First-principles data

formula	functional	remark	point-defect segregation energy from bulk TaN (negative if exothermic) [eV]
diffusion of the pair of substitutional Cu and a vacancy on Ta sites along the (11-22) twin boundary in WC-type TaN	r2SCAN	not checked against measurements; not relaxed in its magnetic state	-3.47